amorphous Zr5.7Te27.7O66.7
functional: r2SCAN+rVV10
remark: a learned potential made the glass
dens.: 5.436 g/cc
Young modulus: 50.3 GPa
mean cation coordination number: 4.44
mean bond distance: 1.998 Å
formation energy E_f: -1.53 eV atom⁻¹

amorphous GeTeSe (atomic ratio Ge:Te:Se = 43:36:21)
functional: r2SCAN+rVV10
remark: a learned potential made the glass
dens.: 5.153 g/cc
Young modulus: 25.5 GPa
average atomic coordination: 2.85
mean bond distance: 2.596 Å
formation energy E_f: -0.0267 eV atom⁻¹

amorphous B25.4Si7.3Al5.8O61.5
functional: r2SCAN+rVV10
remark: a learned potential made the glass
dens.: 2.035 g/cc
Young modulus: 36.6 GPa
mean cation coordination number: 3.37
mean bond distance: 1.494 Å
formation energy E_f: -2.69 eV atom⁻¹

amorphous Si–B–Mg–O–N (28.4 at.% Si, 8.3 at.% B, 5 at.% Mg, 26.2 at.% O and 32 at.% N)
functional: r2SCAN+rVV10
remark: a learned potential made the glass
dens.: 2.620 g/cc
Young modulus: 144 GPa
mean cation coordination number: 3.83
mean bond distance: 1.713 Å
formation energy E_f: -1.79 eV atom⁻¹